Calculated properties

[PBEsol] Ti3VC3 (space group Cmcm): Debye temperature ΘD from the average sound velocity = 779.0 K
[PBEsol] rhombohedral Cs2Rb2HgSb2 (cesium rubidium mercury antimonide) (space group R-3m), biaxially strained by +1% in the (0001) plane: computed energy band gap = 0.7 eV